DFT results

Calculations on Ag4Cd2Al3 in R3m with r²SCAN, harmonic yield a lowest zone-centre optical mode frequency calculated with r2SCAN (negative if imaginary) of 31 cm⁻¹, an ω_max(Γ) (r2SCAN, no LO-TO splitting) of 284 cm⁻¹, a lowest cell-doubling phonon frequency (r2SCAN, negative if imaginary) of 17 cm⁻¹, a largest imaginary phonon frequency (r2SCAN, given as negative, 0 if none) of 0 cm⁻¹, a phonon cutoff frequency from r2SCAN of 284 cm⁻¹ and a mean vibrational frequency from the r²SCAN functional of 135 cm⁻¹.